Calculated properties

tetragonal strontium aluminum zirconium oxide SrAl2ZrO6 in #123 (pressure: 6 GPa) was studied in DFT (r2SCAN), where its CBM effective mass equals 0.63 m0.
tetragonal AuGaGeSe4 in #82 was studied in DFT-LDA, where its CBM effective mass equals 0.07 m0.
Within rev-vdW-DF2, MgSnO2 in P4/nmm is found to have a CBM effective mass of 0.48 m0.
Within DFT (r2SCAN), rhombohedral Ga2Al2BP5 in #160 (-3% uniaxial strain parallel to [11-20]) is found to have a CBM effective mass of 0.23 m0.
tetragonal GeTiO4 in #113 (with the lattice vectors of GeSiO4) was studied in RPBE, where its CBM effective mass equals 1.23 m0.
rhombohedral cadmium magnesium zinc telluride Cd2Mg2ZnTe5 in #160 was studied in DFT-LDA, where its CBM effective mass equals 0.10 m0.
Within GLLB-SC, rhombohedral zirconium tin sulfide ZrSn3S8 in #166 (-3% uniaxial strain parallel to [0001]) is found to have a CBM effective mass of 0.47 m0.
Within DFT (r2SCAN), orthorhombic K4ZrCO6 in #44 is found to have a CBM effective mass of 0.59 m0.